Simulation summary

| formula | symmetry | system | theory | computed band gap [eV] |
|---|---|---|---|---|
| GaNiTa | P-6m2, no. 187 | - | r²SCAN+rVV10 | 0.0 |
| ZnMoN2 | P63/mmc | +0.5% biaxial strain in the (0001) plane | GGA-PBEsol | 0.2 |
| As4In2MgSn | I-42m, no. 121 | 1 GPa | SCAN+rVV10 | 0.5 |
| Pb5S2Se3 | I4/mmm, no. 139 | - | LDA | 0.0 |
| Bi2O2S (bismuth oxysulphide) | Pnnm, no. 58 | 4 GPa | B1WC | 1.6 |
| AlAs4Ga5P2 | R3, no. 146 | - | r²SCAN+D3(BJ) | 1.3 |
| BeLi2S4Sn | I-4, no. 82 | same cell size and shape as Li2BeSnSe4 | HSE12s | 3.4 |
| Hf4InN2Zn | P-6m2, no. 187 | - | TM | 0.0 |